DFT results

[PBE] SnHfO4 (space group Cmmm, #65), +0.8% biaxial strain in the (100) plane: cell length a = 6.824 Å, lattice constant b = 6.952 Å, cell parameter along the c axis = 3.248 Å, density ρ = 7.784 g/cm³, mean NN distance = 2.100 Å, minimum first-shell distance around Sn = 2.096 Å
[PBEsol] NiPtGeSi (space group Pmn2_1, #31), +1.6% uniaxial strain along [001]: cell length a = 3.474 Å, lattice constant b = 5.490 Å, cell parameter along the c axis = 5.942 Å, density ρ = 10.39 g/cm³, mean NN distance = 2.404 Å, minimum first-shell distance around Ge = 2.428 Å